Task: estimate the hybrid DFT (HSE06) result for a bismuth atom occupying a germanium lattice site (BiGe) in trigonal Mg₃CuAl₃Ge₂ (space group P31m, No. 157) (site fraction 1/6).
Answer: density of states within about 0.4 eV of the Fermi level 0.238 states/eV per atom

Q: What does DFT-PBEsol give for a hafnium atom occupying an indium lattice site (HfIn) in beta-W-type Nb₃In (site fraction 1/8)?
A: The density of states within about 0.4 eV of the Fermi level is 1.183 states/eV per atom.

Task: estimate the DFT (r2SCAN) result for a neutral nitrogen monovacancy (VN) in orthorhombic ScTiN (space group Pnma, No. 62) (24-atom supercell).
Answer: density of states within about 0.4 eV of the Fermi level 0.795 states/eV per atom

Task: estimate the HSE12 result for a neutral palladium monovacancy (VPd) (site 4 of 4) in tetragonal Zr₂Pd₉Cu (space group P4/mmm, No. 123) (24-atom supercell).
Answer: density of states within about 0.4 eV of the Fermi level 0.286 states/eV per atom

Task: estimate the DFT (r2SCAN) result for tetragonal TaNb₅W₄Mo₂ (space group I4mm, No. 107).
Answer: density of states within about 0.4 eV of the Fermi level 0.717 states/eV per atom and energy of mixing from Ta3W2Mo and Nb3W2Mo in the P4/mmm structure -0.516 meV/atom

Task: estimate the DFT-PBEsol result for monoclinic Sc₄Pt₂CuCd (space group C2/m, No. 12).
Answer: density of states within about 0.4 eV of the Fermi level 0.674 states/eV per atom

Task: estimate the DFT (r2SCAN) result for tetragonal PtNi₄CuAl₆ (space group P4mm, No. 99).
Answer: density of states within about 0.4 eV of the Fermi level 0.335 states/eV per atom

Task: estimate the AM05 result for a neutral titanium monovacancy (VTi) in cubic HfTiAl₄ (space group F4̄3m, No. 216) (48-atom supercell).
Answer: density of states within about 0.4 eV of the Fermi level 0.432 states/eV per atom

Q: What does r2SCAN-L give for tetragonal CaPtZnAl₂ (space group I4mm, No. 107)?
A: The density of states within about 0.4 eV of the Fermi level is 0.475 states/eV per atom.

Task: estimate the optB88-vdW result for a neutral germanium monovacancy (VGe) in tetragonal La₆SnGe (space group P4/mmm, No. 123) (32-atom supercell).
Answer: density of states within about 0.4 eV of the Fermi level 1.245 states/eV per atom

Q: What does hybrid DFT (HSE06) give for Cd substituting for Sb (site 3 of 3) in hexagonal Sb2Te (space group P-3m1) (1 in 24)?
A: The density of states within about 0.4 eV of the Fermi level is 0.194 states/eV per atom.

Task: estimate the AM05 result for a neutral platinum monovacancy (VPt) in tetragonal Pt₂CuAl (space group I4/mmm, No. 139) (32-atom supercell).
Answer: density of states within about 0.4 eV of the Fermi level 0.265 states/eV per atom